DFT results

formula  symmetry  system  functional  remark  result  measured
PtAgBi₂(11-20) surface  P-3m1  8.9 Å film  LDA  -  density of electronic states g(E) within roughly 0.2 eV on either side of the Fermi level 0.499 states/eV per atom  -
ThOI₂  R3m  La atom occupying a Th lattice site (La(Th)), 1 in 7  HSE06+D3(BJ)  doubtful: the k-mesh, or the interpolation on it, may be too coarse  theoretical max. energy gap near EF 2.369 eV  -
Sc₃Zn₄Al₂(001) surface  C2/m  14.5 Å film  r2SCAN  -  density of electronic states g(E) within roughly 0.2 eV on either side of the Fermi level 0.507 states/eV per atom  -
MgCdZn₃Te₅  -  (010)-cut slab, about 9 Å thick (on the ordered crystal's own axes), with S for the outermost Te  HISS  -  theoretical band gap 2.75 eV  -
K₂AgSb  Cmcm  Se atom occupying a Sb lattice site (Se(Sb)), 12.5% Se  PBEsol+D3(BJ)  doubtful  net spin magnetization integrated over the cell 0.248 μ_B; highest spin moment of any atom 0.009 μ_B  -
tetragonal SrTiO3  I4/mcm  N substituting for O (6-fold site), 4.17% N  r2SCAN  -  lattice constant a 5.532 Å; lattice constant c 7.871 Å; mean distance between the dopant and its 2 nearest neighbours 1.961 Å; ΔV_atom/V_atom 0.567 %  -
Co₂HfSiGe  Cmcm  -  SevenNet-l3i5 (machine-learned potential)  -  ΔHf -0.63 eV atom⁻¹  -
LaAg₂Sn₂(100) surface  I4/mmm  4.5 Å film  HSE12  doubtful  density of electronic states g(E) within roughly 0.2 eV on either side of the Fermi level 0.263 states/eV per atom  -
In3Se  R-3m  (10-10) surface, 3.4 Å film  LDA  -  theoretical band gap 0.00 eV  -
CsTl₂NbTe₄(100) surface  I-42m  20.5 Å film  HSE06  -  theoretical Eg^dir 1.861 eV  -
LiCrBr4  -  sheet  r2SCAN+rVV10  -  highest spin moment of any atom 2.958 μ_B  -
GaSn₂Sb(110) surface  I-42d  9.0 Å film  optB88-vdW  -  theoretical band gap 0.00 eV  -
HfCuSi₂  P4/nmm  -  r2SCAN  -  mean atomic volume 15.1 Å^3/atom  -
TaSn₃S₈  P-3m1  As atom occupying a S lattice site (As(S)) (site 4 of 4), 1 in 24  HSE06+D3(BJ)  -  substitution energy E_sub 2.53 eV  -
Ba₂SrCl₆(110) surface  Immm  8.2 Å film  HISS  -  theoretical Eg^dir 7.152 eV  -
PdHg  P213  -  SevenNet-l3i5 (machine-learned potential)  -  ΔHf -0.11 eV atom⁻¹  PdHg (P4/mmm): formation enthalpy -11.3 kcal/mol
Na2AlBS4  C2  -  r2SCAN  -  mean atomic volume 19.4 Å^3/atom  -
Sc₃Ni₄Ge₂Si₂  Immm  Cu atom occupying a Ni lattice site (Cu(Ni)), 25% Cu  PBEsol  -  density of electronic states g(E) within roughly 0.4 eV on either side of the Fermi level 0.493 states/eV per atom  -
CsRb₃OBr₂  Immm  -  PBEsol  -  mean atomic volume 37.8 Å^3/atom  -
AgCu₇(110) surface  P4/mmm  9.2 Å film  LDA  -  E_vac − EF 4.64 eV  -
Au5Zn2Al2  C2/m  (001) surface, 20.7 Å film  HSE12s  -  theoretical band gap 0.00 eV  -
Ir2RhCo3  P3m1  (11-20) surface, 3.9 Å film  HSE06  -  density of electronic states g(E) within roughly 0.2 eV on either side of the Fermi level 0.352 states/eV per atom; electron spin polarization in an energy window around EF 12.57 %; highest spin moment of any atom 2.284 μ_B  -
TiV₃Mo₄Pd₄  I4mm  -  vdW-DF2  doubtful: it includes the strain energy of another functional's geometry  ΔHf -0.13 eV atom⁻¹  -
YNi4As2  P42/mnm  neutral Ni-on-As antisite, 28-atom cell, from the pure elements  PBEsol  -  defect formation energy 2.05 eV  -